DFT results

Task: estimate the HSE06 hybrid DFT result for the (100) surface of HfZrCN [I-4m2] (6.9 Å film) (remark: doubtful).
Answer: density of states N(E) averaged over approximately E_F ± 0.2 eV 0.230 states/eV per atom

Q: What does SOGGA give for Sb5As3Se12 [No. 6] (remark: doubtful: it includes the strain energy of another functional's geometry)?
A: The enthalpy of mixing ΔH_mix from the Pnma end members Sb2Se3 and As2Se3 is 11.25 meV atom⁻¹.

Q: What does PBEsol+DMFT give for a neutral Ni vacancy (V_Ni) in NiO2F [No. 20] (supercell size: 32 atoms)?
A: The maximum long-time d-shell magnetic moment in the paramagnetic phase is 1.560 Bohr magnetons and the highest instantaneous on-site magnetic moment of the d electrons is 1.752 Bohr magnetons.

Task: estimate the r2SCAN meta-GGA result for the (110) surface plane of ScZrIrAg [No. 216] (thickness t = 9.3 Å).
Answer: density of states N(E) averaged over approximately E_F ± 0.2 eV 0.768 states/eV per atom

As measured, Mn2Ga (tetragonal DO22, I4/mmm) has a band gap of 0 eV (a metal, no gap).
Task: estimate the r2SCAN meta-GGA result for Mn2Ga [I4/mmm].
Answer: theoretical E_g 0.00 eV

Q: What does HSE06 hybrid DFT give for a neutral Cu vacancy (V_Cu) in Ag7Cu2 [No. 12] (supercell size: 36 atoms)?
A: The density of states N(E) averaged over approximately E_F ± 0.4 eV is 0.245 states/eV per atom.

Task: estimate the r2SCAN meta-GGA result for the (100) surface of Cs2HgClBr3 [Immm] (5.4 Å film).
Answer: γ_surf 0.13 J m⁻²

Task: estimate the DFT (PBEsol) result for V6Mo [No. 148].
Answer: C33 277.0 GPa, C44 70.61 GPa, ν_VRH 0.386, v_L (polycrystal) 6.233 km/s, polycrystalline shear wave velocity 2.690 km/s and Θ_D (elastic) 382.2 K

Q: What does HSE06 hybrid DFT give for neutral Cu at an interstitial site (Cu_i) in BeZnS2 [No. 33] (supercell size: 32 atoms)?
A: The theoretical widest DOS gap near the Fermi level E_F is 3.503 eV and the theoretical energy separation between the highest filled and lowest empty states is 0.000 eV.

Task: estimate the mBEEF result for Hf on the Zr site (Hf_Zr) in ZrTa3C4 [No. 47] (substituted fraction x = 1/4).
Answer: density of states N(E) averaged over approximately E_F ± 0.4 eV 0.307 states/eV per atom

Task: estimate the rev-vdW-DF2 result for Zr substituting for Y (20-fold site) in Y3Ag2Al7 [R-3m] (16.7% Zr).
Answer: density of states N(E) averaged over approximately E_F ± 0.4 eV 0.358 states/eV per atom

Task: estimate the DFT (PBEsol) result for AlTiSiN [No. 186].
Answer: volume 11.9 Å^3/atom

Task: estimate the r2SCAN meta-GGA result for the (110) surface plane of MgNbOsGa [No. 216] (thickness t = 6.6 Å).
Answer: γ_surf 1.98 J m⁻²

Task: estimate the PET-OMat-S (machine-learned potential) result for Ca3Au2AgIn3 [P-62m].
Answer: lowest optical-branch frequency at the BZ center (negative for an imaginary mode) 60.68 cm-1

Q: What does HSE03 give for Na on the Hf site (Na_Hf) in ordered Hf0.25Zr0.75Bi [No. 59] (substituted fraction x = 1/4)?
A: The density of states N(E) averaged over approximately E_F ± 0.4 eV is 0.499 states/eV per atom.

Q: What does HSE06 hybrid DFT give for Cd on the Bi site (Cd_Bi) (site 2 of 4) in a sheet of Bi4Sb2S2Te7 (x_Cd = 12.5%) (remark: doubtful: the k-mesh, or the interpolation on it, may be too coarse)?
A: The theoretical widest DOS gap near the Fermi level E_F is 1.126 eV.

Task: estimate the HSE06 hybrid DFT result for the (100) surface plane of AgSn2Bi [No. 11] (thickness t = 7.9 Å).
Answer: theoretical E_g 0.00 eV

Task: estimate the HSE06 hybrid DFT result for Ba2GaSnAs [No. 11].
Answer: theoretical E_g 0.27 eV

Task: estimate the r2SCAN meta-GGA result for the (001) surface plane of CaIn2Ir4Sn4 [No. 121] (thickness t = 14.5 Å).
Answer: γ_surf 1.56 J m⁻²

Q: What does PBEsol+SOC give for the (11-20) surface plane of NdTlS2 [No. 166] (thickness t = 4.1 Å)?
A: The γ_surf is 0.53 J m⁻².

Q: What does r2SCAN meta-GGA give for a neutral Al vacancy (V_Al) in In2AlN3 [No. 186] (vs. pure elements, 48 atoms/cell)?
A: The defect formation energy is 8.01 eV.

Task: estimate the HSE06 hybrid DFT result for the (100) surface of Pd4Au3Sn [I4/mmm] (6.3 Å film).
Answer: theoretical E_g 0.00 eV

Q: What does DFT (PBEsol) give for the (110) surface plane of Sr3BeN2O [No. 123] (thickness t = 5.3 Å)?
A: The ionisation energy is 2.69 eV.

Q: What does HSE06 hybrid DFT give for a neutral Sc vacancy (site 2 of 3) in Sc6Cu2O [P21/c] (36-atom cell, from the pure elements) (remark: doubtful: it includes the strain energy of another functional's geometry)?
A: The defect formation energy is 2.31 eV.

Q: What does DFT-LDA give for ordered SrZn0.5Hg0.5O2 [No. 10] (remark: doubtful: it includes the strain energy of another functional's geometry)?
A: The enthalpy of mixing ΔH_mix from the R-3m end members SrZnO2 and SrHgO2 is 7.857 meV atom⁻¹.

Q: What does r2SCAN meta-GGA give for a thin (100)-oriented layer of Pt4Ni5 (thickness ≈ 8 Å, indexed as {110} in the underlying cubic cell, Cu substituted for the outermost Ni)?
A: The density of states N(E) averaged over approximately E_F ± 0.2 eV is 0.792 states/eV per atom, the spin polarisation near the Fermi level is -38.20 % and the maximum site-projected spin moment is 0.942 Bohr magnetons.

Q: What does DFT (PBEsol) give for Al on the Si site (Al_Si) in Pd2Si (palladium silicide) [No. 129] (substituted fraction x = 1/8)?
A: The substitutional energy is -0.31 eV.

Q: What does PBEsol+SOC give for a thin (100)-oriented layer of PdNi4 (thickness ≈ 7 Å, indexed as {211} in the underlying cubic cell, Co substituted for the outermost Ni)?
A: The density of states N(E) averaged over approximately E_F ± 0.2 eV is 1.663 states/eV per atom, the maximum site-projected spin moment is 1.904 Bohr magnetons and the magnitude of the largest atomic orbital magnetic moment is 0.137 Bohr magnetons.

Q: What does r2SCAN meta-GGA give for the (101) surface plane of CaCu4Zn2 [No. 139] (thickness t = 3.9 Å)?
A: The average nearest-neighbor distance is 2.479 Å, the film thickness t from the outermost nuclear positions is 2.199 Å and the minimum distance between any two atoms is 2.365 Å.

Q: What does PET-OMAD-S (machine-learned potential) give for ordered Sn0.125Ge0.25Si0.625 [No. 111]?
A: The ΔE_f is 0.07 eV/atom.

Q: What does r2SCAN meta-GGA give for Ca2TiGeO6 [No. 87] (remark: doubtful)?
A: The harmonic mean of the directional hole effective masses is 1.679 m_0.

In the lab, undoped SiO2 (phase not stated) shows a band gap of 8.6 eV.
Q: What does DFT (PBEsol) give for Fe on the Si site (Fe_Si) in alpha-cristobalite silicon dioxide (x_Fe = 6.25%)?
A: The theoretical widest DOS gap near the Fermi level E_F is 2.254 eV and the theoretical energy separation between the highest filled and lowest empty states is 0.692 eV.